Rb2CaPbBr6 [Fm-3m] by r2SCAN => effective mass of electrons 0.46 m₀
double perovskite LiLa2TaO6, external pressure of 6 GPa by r2SCAN => effective mass of electrons 1.95 m₀
BaHfSb2O8 [C2/m], +1.5% equibiaxial strain in (001) by r2SCAN => effective mass of electrons 0.48 m₀
C18H16N2O4 [P-1], at 3 GPa by HISS (remark: doubtful) => effective mass of electrons 2.52 m₀
LaSH [P-6m2] by WC => effective mass of electrons 0.39 m₀
Sr2YNbO6 [P2_1/c], external pressure of 8 GPa by r2SCAN => effective mass of electrons 0.84 m₀
Cd3ZnTe4 [R3m] by mBJ => effective mass of electrons 0.15 m₀
C6H8N2O2 [P21/c] by optB86b-vdW => effective mass of electrons 2.65 m₀
Sr4Sn3O10 [I4/mmm] by r2SCAN => effective mass of electrons 0.32 m₀
Al3GaNPAs2 [Cm] by HSE06 => effective mass of electrons 0.21 m₀
LiIn2Se3I [Cm] by HSE06 => effective mass of electrons 0.24 m₀
InSbF6 [C2/m], uniaxial strain ∥ [100]: -3% by r2SCAN => effective mass of electrons 0.64 m₀
CdBe4S3Te2 [Imm2], shear strain of +1.12% between the [001] and [100] directions by PBEsol => effective mass of electrons 0.56 m₀
C10H8ClP3 [P-1] by r2SCAN+rVV10 => effective mass of electrons 2.49 m₀
Cs2PbZn2S4 [C2/m] by r2SCAN-L => effective mass of electrons 0.53 m₀
C7H7ClN2S [P-1], external pressure of 2 GPa by HSEsol (remark: doubtful) => effective mass of electrons 3.54 m₀
C7H3F2N [P21/m], at 1 GPa by rVV10 => effective mass of electrons 2.10 m₀
Sr3Mg2Ag2Sb4 [P-3m1] by BLYP => effective mass of electrons 0.27 m₀
Ga2Al5P7 [R3m], uniaxial strain ∥ [11-20]: +1% by PBEsol => effective mass of electrons 0.35 m₀
C14H24Ge2 [C2/m] by r2SCAN+rVV10 (remark: doubtful) => effective mass of electrons 2.22 m₀
FeGa3 [P42/mnm] by LDA => effective mass of electrons 0.95 m₀
SiS2 [I-42d], at 6 GPa by HSE06 => effective mass of electrons 0.39 m₀
C5FeO5 [C2/c] by rVV10 => effective mass of electrons 4.64 m₀
WMoS2Se2 [P-6m2] by r2SCAN+rVV10 => effective mass of electrons 0.59 m₀